Calculated properties

- gaseous Htfac, name: trifluoroacetylacetone (enol): G0W0@ωB97X-D3(BJ)//ωB97X-D3(BJ) (remark: not checked against measurements) negative of the energy of occupied level 16 relative to vacuum, counted from the highest, degenerate levels grouped 20.5 eV, negative of the energy of occupied level 17 relative to vacuum, counted from the highest, degenerate levels grouped 20.6 eV, negative of the energy of occupied level 18 relative to vacuum, counted from the highest, degenerate levels grouped 22.0 eV, negative of the energy of occupied level 19 relative to vacuum, counted from the highest, degenerate levels grouped 23.8 eV, negative of the energy of occupied level 20 relative to vacuum, counted from the highest, degenerate levels grouped 24.8 eV, negative of the energy of occupied level 21 relative to vacuum, counted from the highest, degenerate levels grouped 25.9 eV